Calculated properties

At the r²SCAN level, near-interfacial H_i defect in an a-La2O3/a-SiO2 stack (depth of 1.8 Å in amorphous La2O3 from interface 2, 1 O neighbor(s) in charge state +1, 3 La neighbor(s) in charge state -1) (remark: one site in one model; includes a wider rearrangement of the stack; not converged with the cell's size; the same calculation in HSE06 missed its lab check) shows a transition level above valence band of amorphous La2O3 (+1/-1) of 2.22 eV. According to TASK, O vacancy in the vicinity of the a-HfO2/a-La2O3 interface (5.7 Å from interface 1 in a-La2O3, coordinated by 4 La) (remark: one site in one model; the glass itself may hold the carrier; the defect moves or rebonds away from this site; not converged with the cell's size; a lower structure may be missing; the same calculation in HSE06 missed its lab check) has a transition level above valence band of amorphous La2O3 (+2/-1) of 3.87 eV.